Simulation summary

Calculations on the B(Si)–Naᵢ pair in α-quartz silica in P3₂21, trigonal (charge -1, spin 1/2, about C1 symmetry, nucleus: Na with 6 O at 2.14 to 2.49 Å, part of the defect, 3.02 Å from the atom with the most spin) with r2SCAN on HSE06 geometries (remark: this charge is never the stable one; the isotropic part lacks core polarization) yield an isotropic ²³Na hyperfine coupling a of 7.02 MHz and an axial ²³Na hyperfine coupling b (A∥ = a + 2b) of 0.54 MHz.